an interstitial O2 molecule in amorphous In-Zn oxide (In:Zn = 1:2), at a site beside a void where it rests at charge -1 as a superoxide ion, with O bonded to Zn at 2.08 Å, Zn at 2.15 Å, Zn at 2.49 Å, and O bonded to In at 2.22 Å, In at 2.47 Å, Fermi level at the conduction band minimum, against O2 gas by r2SCAN (remark: a learned potential made the glass; not checked against measurements, and a related check on crystals missed; without dispersion; one site in one model; includes a lasting rearrangement of the glass) -> energy required to form the defect in charge state -1 0.55 eV
β-Si3N4(0001) with 6.0 NH2 and 6.0 NH per nm², Si atom (in C6H15O3Si; bonded to 3 O, and to N of the surface) of the adsorbed product of the step N-H* + Si(OEt)4 → N-Si(OEt)3* + EtOH, coverage 0.67 per nm² by r2SCAN ΔSCF on r2SCAN+rVV10 geometries (remark: its lab check passed, but had no case like this; the product may have lower forms) -> Si 2p3/2 XPS binding energy referred to the vacuum level of the surface before adsorption and calibrated to a single measured peak 106.07 eV, ΔBE(Si 2p3/2) vs. the substrate peak 1.40 eV, Si 2p3/2 XPS shift due to initial-state effects, measured from the substrate's own peak 0.69 eV, final-state relaxation term in BE(Si 2p3/2) − BE(substrate Si 2p3/2) 0.71 eV
CF$_{4}$ on an initially clean (111) surface of Cu$_{2}$O, 0.81 intact molecules per nm² by rev-vdW-DF2//r2SCAN+rVV10 (remark: not checked against measurements; the surface is metastable, as it has a lower form) -> adsorption energy E$_{ads}$ (negative = exothermic) -0.14 eV
InAs, point defect Ir$_{In}$ by DD-RSH-CAM (remark: spin-orbit coupling matters here, and is left out; a less sure level; less sure for a partly filled d or f shell; a charge may not be stable; this method missed its lab check) -> ε(2+/+) − E$_{v}$ 0.09 eV, E$_{c}$ − ε(2+/+) 0.44 eV
AlB2-type YB2 (space group P6/mmm) by PBEsol + Boltzmann transport with electron-phonon scattering (remark: the same calculation in r2SCAN missed its lab check) -> electron-phonon resistivity at 295 K along [100] 11.7 μΩ-cm, electron-phonon resistivity at 295 K along [001] 14.2 μΩ-cm, phonon-limited electrical resistivity at 295 K from the direction-averaged conductivity 12.4 μΩ-cm, electron mean free path at 295 K, ρλ/ρ$_{ph}$ 9.09 nm
the gas-phase dissociation As(vinyl)3 → As(vinyl)2 + C2H3 by PBE0-D3(BJ)//ωB97X-D3(BJ) (remark: not checked against measurements) -> bond dissociation energy at 0 K 2.75 eV
amorphous In-Ga-Zn oxide (In:Ga:Zn = 4:2:3), Zn atom (bonded to 4 O at 1.91 to 2.12 Å), defect-free, quenched sample 5 by LAK on r2SCAN geometries (remark: such values missed their lab check; a learned potential made the glass) -> ⁶⁷Zn quadrupole coupling C_Q (eQV_zz/h) 28.6 MHz
gaseous GaFI2, name: fluorodiiodogallium by ωB97M-V//ωB97X-D3(BJ) -> I 5p contribution to the orbital occupied by the extra electron at the optimized anion geometry 35 %, Ga 4s contribution to the orbital occupied by the extra electron at the optimized anion geometry 34 %, Ga 4p contribution to the orbital occupied by the extra electron at the optimized anion geometry 19 %, F 2p contribution to the orbital occupied by the extra electron at the optimized anion geometry 5 %, excess-electron orbital weight outside the occupied free-atom shells (relaxed anion) 7 %, RMS radius of the excess-electron orbital in the relaxed anion 2.3 angstrom
Ru(0001), with a full layer of H in fcc hollows, F atom (in HF, which has no bond to the surface; bonded to H) of reacted XeF2 (split into Xe (with no bond to the surface), F (on Ru) and HF (with H from the slab, with no bond to the surface)), coverage 0.99 per nm² by r2SCAN ΔSCF on r2SCAN+rVV10 geometries (remark: its lab check passed, but had no case like this; other products may be lower) -> F 1s XPS peak position on a Fermi-referenced binding-energy scale calibrated with one measured line 685.75 eV
amorphous HfO2 with 6.7 OH per nm², reaction Hf(NMe2)4 → HfC8H24N4(H)* (in which the surface's O-H bond parts, with what it took from the surface in brackets; Hf(NMe2)4 = tetrakis(dimethylamido)hafnium) at a full inhibitor layer of trimethoxy(phenyl)silane (bound by SiPh(OMe)3 + H* → SiC8H11O2* + CH4O; 2.5 per nm²), 1.19 nm² cell by r2SCAN+rVV10 (remark: a surface atom is drawn up, over an unknown barrier; an unconfirmed saddle; one patch of a glass that a learned potential made) -> reacting N-H distance at the transition state 1.27 angstrom, reacting O-H distance at the transition state 1.28 angstrom
Ruddlesden-Popper Sr4Ti3O10 with 1 Al for Ti and 1 Nb for Ti in 2 formula units, lowest arrangement found, stress-free, space group Cmmm, the ideal Ruddlesden-Popper cell's axes a ≤ b, single domain at 0 K and fixed strain by PBEsol (remark: the same calculation in r2SCAN+rVV10 missed its lab check; its symmetry isn't settled) -> average static dielectric constant 76.4, ε$_{a}$(0) 101, static dielectric tensor component ε$_{bb}$ 101, static permittivity ε$_{c}$ 28.0
Cu (space group #225), Ti–Ti solute pair (both atoms on Cu lattice sites), supercell with 108 lattice sites by RPBE on rescaled r2SCAN geometries (remark: the same calculation in r2SCAN missed its lab check on indium's pairs in Cu and Ag; the interaction reaches far, so further shells and periodic images may matter) -> binding energy E$_{b}$ in the most energetically favorable arrangement identified (positive values indicate attraction) 0.116 eV
an isolated pair of neutral Kr and Tl atoms, lowest electronic state found, relative to the separate atoms by scalar-relativistic PBE0 (remark: not checked against measurements) -> pair interaction energy at an interatomic distance of 0.8 Å 667.1 eV, pair interaction energy at an interatomic distance of 0.9 Å 413.3 eV, pair interaction energy at an interatomic distance of 1 Å 261.2 eV
otherwise H-passivated Ge(001)-2×1 surface, reaction Cl* + H* → HCl(g) (recombinative desorption) at neighbouring atoms of two dimers in one row (Ge-Cl and Ge-H), cell cross-section 2.56 nm² parallel to the surface by HSE06-D3(BJ)//r2SCAN+rVV10 (remark: not checked against measurements) -> ΔE$_{rxn}$ (separated products) 2.35 eV
amorphous InGaZnO4, Zn atom (bonded to 4 O; 3.23 Å from the defect) at interstitial H (charge -1; as H on metal; nearest metals Ga at 1.7 Å, Zn at 1.7 Å, Zn at 2.8 Å, Ga at 3.1 Å and Zn at 3.2 Å) by LAK on r2SCAN geometries (remark: such values missed their lab check; a learned potential made the glass; usually not the lowest form at this charge) -> ⁶⁷Zn quadrupole coupling C_Q (eQV_zz/h) -17.0 MHz
SiCl$_{3}$ adsorbed on the Co/Si-terminated CoSi$_{2}$(110) surface by rev-vdW-DF2 -> Bader charge on the adsorbate (net) -0.22 e, work function change upon adsorption at one adsorbate per 1.21 nm² 0.35 eV, top harmonic vibrational frequency of the adsorbed species 513 cm^-1